TiBi (P63/mmc) by DFT (r2SCAN) -> mean atomic volume 23.9 Å3/atom
Ta$_2$O$_5$ (#65), -1.5% uniaxial strain along [100] by PET-OMAD-S (machine-learned potential) -> E$_{strain}$ 2.306 meV/atom, uniaxial stress (tension positive) -3.573 GPa
V4Tl3O8 (Pmmn) by PBE+U -> E$_{form}$ -1.99 eV per atom
HfPt$_3$S$_8$ (#12) by PBE+D3(BJ) -> average distance from the S site to its 3 nearest neighbors 2.439 Å
ordered Ta$_{0.5}$Nb$_{0.5}$N (#187), on the lattice of TaNbC2 by DFT (LDA) (remark: doubtful) -> density of states N(E) averaged over approximately E$_F$ ± 0.2 eV 0.101 states/eV per atom
Sr$_2$HfPbO$_6$ (#38) by DFT-PBEsol -> m$_e$* 0.25 m₀
ordered Sn$_{0.5}$GeSi$_{1.5}$N$_4$ (#6) by PET-OMat-S (machine-learned potential) -> Debye temperature from elastic constants 603.9 K
SiO$_2$ (#5) by DFT (r2SCAN) -> m$_e$* 0.58 m₀; vs experimental value: SiO2 (amorphous): electron mass 0.5 m_e (film, tunnelling effective mass, thermally grown thin oxide, Fowler-Nordheim tunnelling)